Computed values

(013) orthorhombic Bi4 Ni2 Pb3 surface (Pmn21), spin polarisation off / r²SCAN / surface energy: 0.21 J/m2
Lu2TeSIBr (P21/m), (001) surface / r²SCAN / surface energy: 0.01 J/m2
(100) orthorhombic Hg2 In3 S12 Sc1 Sn2 surface (Imm2) / r²SCAN+rVV10 / surface energy: 0.57 J/m2
(201) monoclinic Hf3 N4 Zr2 surface (C2/m) / r²SCAN / surface energy: 1.76 J/m2
(100) FeSi-type PtAl surface / r²SCAN / surface energy: 1.55 J/m2
(120) orthorhombic Al1 Cu1 S2 surface (Pna21) / r²SCAN+rVV10 / surface energy: 0.78 J/m2
(100) monoclinic Fe1 N2 O6 surface (C2/c) / r²SCAN+U+rVV10 / surface energy: 0.28 J/m2
(0001) trigonal Co1 Ga1 Ge1 Ni1 Sn1 surface (P3m1), spin polarisation off / r²SCAN / surface energy: 0.63 J/m2
(010) monoclinic Cu1 O48 Ta16 Zn7 surface (C2/m) / r²SCAN / surface energy: 1.15 J/m2
(10-1) monoclinic Co4 Ga3 Y5 surface (Pm) / r²SCAN / surface energy: 1.05 J/m2
(010) orthorhombic Al1 Gd1 Ni4 surface (Cmmm) / r²SCAN / surface energy: 1.94 J/m2
Hf2TiTa2OsAu2 (Pmma), (001) surface / GGA-PBEsol / surface energy: 1.65 J/m2
AgCd3Pd(PO4)3 (C2/c), (010) surface / r²SCAN+rVV10 / surface energy: 0.86 J/m2
(10-14) rhombohedral Mo1 O3 surface (R3c) / r²SCAN / surface energy: 0.63 J/m2
(151) orthorhombic Sc2 Si3 surface (Cmcm) / r²SCAN / surface energy: 0.98 J/m2
(100) orthorhombic As1 K1 surface (P212121) / r²SCAN+rVV10 / surface energy: 0.34 J/m2